Crystal	System	Theory	Remark	Result
amorphous Al2O3 surface at a coverage of 7.2 OH per nm²	surface Al atom (bonded to 5 O, and to O of the adsorbate; 2.0 Å below the adsorbate-free surface's top heavy atom) beside intact adsorbed MeOH, adsorbate coverage of 0.90 per nm²	HSE06 ΔSCF on r2SCAN+rVV10 geometries	one small patch, and a learned potential made the glass; the surface is metastable, as it has a lower form; its calibration, in a metal, may not carry over	Al 2p3/2 core ionization energy (relative to the vacuum level of the surface with no adsorbate, calibrated using one experimental peak) 79.93 eV
clean NiAl(110)	surface Al atom (bonded to 6 Ni and 2 Al, and to O of the adsorbate; 0.2 Å above the adsorbate-free surface's top heavy atom) beside intact adsorbed EtCOOH, adsorbate coverage of 1.08 per nm²	RPBE ΔSCF on r2SCAN+rVV10 geometries	its lab check passed, but had no case like this; its calibration, in a metal, may not carry over	Al 2p3/2 core-electron binding energy (CEBE) from E_F on a scale anchored to one measured line 72.96 eV
clean RuAl(110)	surface Al atom (bonded to 6 Ru and 3 Al, and to O of the adsorbate; level with the adsorbate-free surface's top heavy atom) beside adsorbed atomic O, adsorbate coverage of 1.00 per nm²	RPBE ΔSCF on r2SCAN+rVV10 geometries	its lab check passed, but had no case like this; its calibration, in a metal, may not carry over	Al 2p3/2 core-electron binding energy (CEBE) from E_F on a scale anchored to one measured line 72.08 eV
bare AlN(10-10)	-	PBEsol ΔSCF on r2SCAN+rVV10 geometries	its lab check passed, but had no case like this; its calibration, in a metal, may not carry over	E_B(Al 2p3/2) (interior site ~4 Å deep, E_vac = 0, calibrated to one experimental line) 77.48 eV